zinc-blende InP (F-43m): calculated and measured properties

Pressure slope of the gap. Calculations give 81.2 meV/GPa with r²SCAN+rVV10. Experiment gives 87.5 meV/GPa (single crystal, 1.5e+16 carriers per cm³, 298 K, direct gap, n-type, linear coefficient of quadratic fit, photoluminescence), 84 meV/GPa, 91 meV/GPa and 85 meV/GPa (direct).

Static dielectric constant. Calculations give 11.9 with HSEsol, 11.8 with PBE0, 14.3 with LDA, 12.5 with r2SCAN, 12.5 with r²SCAN+D4, 15.2 with revPBE, 12.5 with r²SCAN and r²SCAN+rVV10, 15.3 with RPBE, 14.4 with PBEsol, 12.5 with r²SCAN+rVV10, 15.1 with PBE, 12 with HSE06, 12 with r²SCANh and 13.4 with revPBE+D3. In the lab it is 12.5 (300 K) and 12.6 (zincblende, 300 K).

Debye temperature. Calculations give 285 K with BEEF-vdW, 311 K with PBE0, 305.3 K with r2SCAN, 285 K with vdW-DF3-opt2, 304.9 K with r²SCAN+D3(BJ), 289.8 K with PBE+D4, 300.4 K with LDA, 291.1 K with PBE, 304 K with SCAN, 310 K with HSE06, 283 K with revPBE+D3, 266.6 K with GFN1-xTB (tight binding), 301 K with r²SCAN+D4 and 292 K with PBE+D3(BJ). Experiment gives 321 K and 425 K (quoted as acoustic-phonon Debye temperature, approximate).

Bulk modulus. Calculations give 74.8 GPa with r²SCAN0, 76.93 GPa with AFQMC, 63.6 GPa with PET-MAD, Reuss's bound at 300 K, on a structure that the potential relaxed and DFT didn't, 72.11 GPa with MACE-MPA-0+D3(BJ) (machine-learned potential), 66.73 GPa with PBEsol, 66.2 GPa with revPBE+D3, 68.9 GPa with SCAN, 59.57 GPa with PBE, 60.83 GPa with PBE+D3, 68.79 GPa with MACE-MPA-0 (machine-learned potential), 70.5 GPa with PBE0, 68 GPa with r2SCAN, 69 GPa with HSE06 and 59.89 GPa with optB88-vdW. Experiment gives 72.5 GPa, 72.47 GPa and 72.9 GPa.

Young's modulus. Calculations give 87.8 GPa with LDA, 88 GPa with r²SCAN+rVV10, 91.6 GPa with HSE06, 79.3 GPa with revPBE+D3, 81.32 GPa with PET-OMAD-S (machine-learned potential), 94.3 GPa with HSEsol, 78.45 GPa with PET-OMat-S (machine-learned potential), 77.42 GPa with PET-MAD-S 1.6+D3(BJ) (machine-learned potential), 88.75 GPa with r2SCAN, 92.6 GPa with PBE0, 77.7 GPa with BEEF-vdW, 83.41 GPa with PBEsol, 79.94 GPa with PBE and 81.08 GPa with PW91. Measurements give 86 GPa, 95 GPa (polycrystal), 89 GPa and 92 GPa (zincblende, single crystal, 300 K, any direction within (111) plane, derived from measured elastic constants, ultrasound velocity).

TO phonon. Calculations give 300 cm⁻¹ with r²SCAN+D4, 287 cm⁻¹ with B3LYP, 284 cm⁻¹ with PBE, 287 cm⁻¹ with revTPSS, 296 cm⁻¹ with PBEsol, 304 cm⁻¹ with LDA, 286 cm⁻¹ with optB88-vdW, 291 cm⁻¹ with optB86b-vdW, 295 cm⁻¹ with PET-OMAD, harmonic, on a structure that the potential relaxed and DFT didn't, 302 cm⁻¹ with PBE0, 284 cm⁻¹ with PET-OMat, harmonic, on a structure that the potential relaxed and DFT didn't, 300 cm⁻¹ with r²SCANh, 300 cm⁻¹ with HSE06 and 296 cm⁻¹ with r2SCAN. Measurements give 307 cm⁻¹ (300 K).